At the G0W0 from r2SCAN (with r2SCAN's spin-orbit coupling added) level, Ca2CdSb2 (Pnma) shows a theoretical minimum direct band gap (G0W0+SOC) of 1.13 eV and a theoretical offset of the smallest direct gap above the band gap in G0W0 with SOC of 0.00 eV.